Computed values

crystal, space group, system, method, remark, E_surf [J/m²]
MgZnS2, Pnma, "(010) surface, 5.5 Å film", r2SCAN, -, 0.8
magnesium lanthanum iridium silicide (MgLaIrSi₂), I4̄m2, "(100) slab, 8.2 Å film", N12, -, 1.7
intermetallic HfPd₅Cu₂, I4/mmm, "(100) slab, 10.0 Å film", r2SCAN+SOC, doubtful: it includes the strain energy of another functional's geometry, 1.9
HfTa2Mn3, P4/mmm, "(110) surface, 6.5 Å film", MACE-MPA-0 (machine-learned potential), -, 2.4
Zr5RuFe4, P4/mmm, "(101) surface, 9.3 Å film", HSE06, doubtful: it includes the strain energy of another functional's geometry, 1.8
intermetallic Ta₈Nb₃, C2/m, "(001) slab, 10.9 Å film", PET-OMat-S (machine-learned potential), -, 2.6
indium oxide (In₂O₃), C2/m, "(001) slab, 6.6 Å film", PBEsol, -, 0.8
intermetallic MgGa₂, P6₃/mmc, "(0001) slab, 3.4 Å film", PBEsol, -, 1.5
intermetallic TaPt₂, I4/mmm, "(110) slab, 4.8 Å film", PBEsol, -, 2.0
intermetallic Ta₃W₂Mo, Cmmm, "(010) slab, 20.3 Å film", PBEsol, -, 3.1
CaMgIn, P4/nmm, "(100) surface, 8.9 Å film", r2SCAN+SOC, -, 0.8
titanium selenide (TiSe₂), Fd3̄m, "(001) slab, 5.0 Å film", HISS, doubtful: it includes the strain energy of another functional's geometry, 0.4